Computed values

When a (010)-oriented surface of vanadium tungsten silicide VW₂Si₆ in C2/m (film thickness 9.0 Å) is calculated with MACE-MPA-0 (machine-learned potential), the surface formation energy is 1.88 J m⁻².
We ran r2SCAN meta-GGA on the (110) surface of YScN2 in P4/mmm (14.2 Å film) (remark: doubtful: it includes the strain energy of another functional's geometry) and found that its surface formation energy is 1.06 J m⁻².